First-principles data

| Formula | Symmetry | Case | Method | Remark | Work function [eV] |
|---|---|---|---|---|---|
| Ti2Rh3 | - | (001) thin film, about 8 Å thick, with Co for the outermost Rh | MS0 | doubtful | 4.44 |
| Mg3La4Sc | - | (110) thin film, about 11 Å thick, with Y for the outermost La | DFT (PBEsol) | - | 3.31 |
| (1 0 0)-oriented Co3Pt4Ni surface | I4/mmm | 9.4 Å film | EV93 | - | 4.42 |
| (1 0 0)-oriented Pb4SnTe5 surface | Immm | 6.8 Å film | DFT (PBEsol) | doubtful | 4.31 |
| HfNbSn2S8 | Pm | 2D sheet, 2 layers | r2SCAN+SOC | doubtful | 5.77 |
| IrSnSe4 | C2/m | 2D sheet, 4 layers | r2SCAN+D3(BJ) | - | 5.94 |
| (1 0 1)-oriented Nb4BSi surface | P4/mcc | 7.6 Å film | DFT (PBEsol) | - | 3.70 |
| Pd4Au4Ag | - | (100) film, about 8 Å thick (on the ordered crystal's own axes) | r2SCAN meta-GGA | - | 5.12 |